Computed values

Task: estimate the DFT (PBEsol) result for Ge substituting for Al in Ti3Cu4Al [Pmm2] (1 in 4).
Answer: density of states within about 0.4 eV of the Fermi energy 0.633 states/eV per atom

Q: What does GAM give for the (100) surface of Ag2SnS2Te [Cmc21] (18.4 Å film) (remark: doubtful: it includes the strain energy of another functional's geometry)?
A: The surface formation energy is 0.16 J/m².

Task: estimate the DFT (r2SCAN) result for a substitutional Al impurity at the B site (AlB) (site 1 of 2) in β-ZnB4O7 (1/16 substitution) (remark: doubtful: two programs disagree under PBEsol).
Answer: ΔE_sub -1.24 eV

Q: What does DFT (r2SCAN) give for a neutral missing Ga atom (VGa) in ScPtGa [P-6m2] (36-atom supercell, elemental reference states) (remark: doubtful: the cells may differ in a second way, such as a distortion that only some of them made, so their differences needn't come from the stated change)?
A: The defect formation enthalpy ΔHf is 1.86 eV.

Q: What does hybrid DFT (HSE06) give for Bi substituting for Sn (site 1 of 2) in BaSrSn2Se4 [P2/m] (1 in 8)?
A: The calculated width of the largest electronic gap close to EF is 1.036 eV and the calculated HOMO-LUMO energy gap ΔEHL is 0.000 eV.

Task: estimate the hybrid DFT (HSE06) result for the (111) surface of UGe3 [Pm-3m] (4.8 Å film).
Answer: density of states within about 0.2 eV of the Fermi energy 0.830 states/eV per atom

Q: What does hybrid DFT (HSE06) give for the (100) face of Y2CuTe [Cmcm] (d_slab = 8.1 Å) (remark: doubtful: it includes the strain energy of another functional's geometry)?
A: The surface formation energy is 0.94 J/m².

Task: estimate the DFT (PBEsol) result for the (010) face of V4Ni2P3 [Amm2] (d_slab = 10.5 Å).
Answer: work function 4.18 eV

Q: What does DFT (r2SCAN) give for a neutral missing Al atom (VAl) in ZrRuIrAl [F-43m] (supercell of 32 atoms)?
A: The calculated HOMO-LUMO energy gap ΔEHL is 0.000 eV.

Q: What does DFT (PBEsol) give for the (100) surface of BaGa3Al [I4mm] (9.1 Å film)?
A: The surface formation energy is 0.83 J/m².

Task: estimate the hybrid DFT (HSE06) result for the (10-10) face of Zr6PdTe2 [P-62m] (d_slab = 6.7 Å).
Answer: calculated Eg 0.00 eV

Task: estimate the DFT (PBEsol) result for Au6In [R-3].
Answer: cell volume per atom 17.7 A^3/atom

Task: estimate the r2SCAN+SOC result for the (10-11) face of Ir3Cu2 [R-3m] (d_slab = 6.9 Å).
Answer: density of states within about 0.2 eV of the Fermi energy 1.011 states/eV per atom

Task: estimate the r2SCAN+rVV10 result for Ni6Sb [P4/mmm].
Answer: density of states within about 0.4 eV of the Fermi energy 0.980 states/eV per atom, spin polarization near EF -57.84 % and largest single-site spin moment (m_max) 0.886 μ_B

Task: estimate the r2SCAN+D3(BJ)-ATM result for YScAuAg [F-43m].
Answer: ΔEf -0.60 eV atom⁻¹

Task: estimate the hybrid DFT (HSE06) result for Ag2Ga2SSe3 [C2].
Answer: cell volume per atom 24.2 A^3/atom